Cd3ZnTe4 (P-43m) | the Wannier-Mott model (on r2SCAN's masses and permittivity) (remark: by the Wannier-Mott model) | calculated excitonic binding energy entering the optical bandgap: 0.02 eV